bare (100) face of TiN vs. amorphous SiO2 with 4.1 OH per nm², initial uptake of Mo(CO)6 with no inhibitor, under 10 Pa of precursor by transition-state theory on optB88-vdW//r2SCAN+rVV10 (no better than guessing on published processes) (remark: r2SCAN+rVV10 missed its lab check on sticking probabilities; first steps on ideal surfaces, not a film's selectivity; one patch of a glass that a learned potential made; the slab has a lower form; this approach missed its lab check on selectivity; uptake on TiN(100) may be too high) -> lg of the uptake rate on TiN(100) relative to that on SiO2, at 150 °C 7.1, lg of the uptake rate on TiN(100) relative to that on SiO2, at 250 °C 6.4
bare Cu(110), MoCl5 adsorbed on a full inhibitor layer of (dimethylamino)trimethylsilane (bound by SiMe3(NMe2) → SiC5H14N* + ½ H2; 1.9 per nm²), less one molecule per cell,, 1.08 nm² cell by rev-vdW-DF2//r2SCAN+rVV10 (remark: not checked against measurements; the inhibitors move aside, over an unknown barrier) -> molecular E_ads, negative for exothermic adsorption -4.03 eV
amorphous SiO2 with 4.1 OH per nm², reaction Ru(tmm)(CO)3 → Ru(tmm)(CO)2* + CO (Ru(tmm)(CO)3 = tricarbonyl(trimethylenemethane)ruthenium) at a full inhibitor layer of phenylphosphonic acid (bound by PhPO3H2 + OH* → PC6H6O3* + H2O; 3.4 per nm²), 1.45 nm² cell, gas at 10 Pa by transition-state theory on HSE06-D3(BJ)//r2SCAN+rVV10 (remark: not checked against measurements; from a constrained structure, not a true saddle; one patch of a glass that a learned potential made; the slab has a lower form; with estimated vibrations) -> log10 of the first-order rate constant for reaction of the adsorbed species, in s⁻¹, at 250 °C -50.4
clean W(110), reaction Hf(NMe2)4 → Hf(NMe2)3* + NMe2* (Hf(NMe2)4 = tetrakis(dimethylamido)hafnium) at a full inhibitor layer of diethyl disulfide (bound by Et2S2 → 2 C2H5S*; 2.7 per nm²), 1.48 nm² supercell by r2SCAN+rVV10 (remark: not checked against measurements; a product has no bond to the surface, and might desorb; includes a rearrangement of the surface; the inhibitors move aside, over an unknown barrier) -> ΔEr for forming the adsorbed products from the non-interacting reactants 0.15 eV
amorphous WO3 with 4.1 OH per nm² (a model of tungsten's native oxide), reaction O-[C5H13O2Si]* + MoCl5 → O-MoCl4* + [C5H13O2Si]Cl at a full inhibitor layer of trimethoxy(propyl)silane (bound by Si(nPr)(OMe)3 + H* → SiC5H13O2* + CH4O; 2.0 per nm²), less one molecule per cell,, 1.46 nm² cell, gas at 10 Pa by transition-state theory on optB88-vdW//r2SCAN+rVV10 (remark: not checked against measurements; an unconfirmed saddle; one patch of a glass that a learned potential made; with estimated vibrations) -> log10 of the first-order rate constant for reaction of the adsorbed species, in s⁻¹, at 400 °C 1.8
Si0.5Ge0.5(100), with OH on each dimer's Si and H on its Ge, on alternate sides of the row, reaction Ge-H* + Ru(EtCp)2 → Ge-Ru(EtCp)* + EtCpH (Ru(EtCp)2 = bis(ethylcyclopentadienyl)ruthenium) at a full inhibitor layer of (dimethylamino)trimethylsilane (bound by SiMe3(NMe2) + H* → SiC3H9* + C2H7N; 3.3 per nm²), 1.22 nm² cell, gas at 10 Pa by transition-state theory on rev-vdW-DF2//r2SCAN+rVV10 (remark: not checked against measurements; a structure isn't fully relaxed; from a constrained structure, not a true saddle; one random arrangement of the alloy; with estimated vibrations) -> Ea(from adsorbed state, 250 °C) in the Arrhenius rate law 6.56 eV, log10 of the first-order rate constant for reaction of the adsorbed species, in s⁻¹, at 250 °C -49.7, lg of the reactive collision probability at the surface at 250 °C -64.3
TiN(111) + 1 ML O (next-layer N sites) + 1/3 ML H (on O), reaction O-H* + Ru(PhEt)(Et-chd) → O-Ru(Et-chd)(PhEt·H)* (Ru(PhEt)(Et-chd) = (1-ethyl-1,4-cyclohexadiene)(ethylbenzene)ruthenium), 0.93 nm² supercell, gas pressure 10 Pa by transition-state theory on rev-vdW-DF2//r2SCAN+rVV10 (remark: this method missed its lab check on sticking probabilities; a higher saddle may lie on the way; a structure isn't fully relaxed; crowded by its periodic images; with estimated vibrations) -> log10 of the first-order rate constant for reaction of the adsorbed species, in s⁻¹, at 250 °C -3.6
bare WC(0001), W-terminated, HfCl4 adsorbed on a full inhibitor layer of aniline (bound by aniline → C6H6N* + ½ H2; 3.4 per nm²), less one molecule per cell,, 0.88 nm² supercell by optB88-vdW//r2SCAN+rVV10 (remark: not checked against measurements; the layer has a lower form) -> molecular E_ads, negative for exothermic adsorption -1.72 eV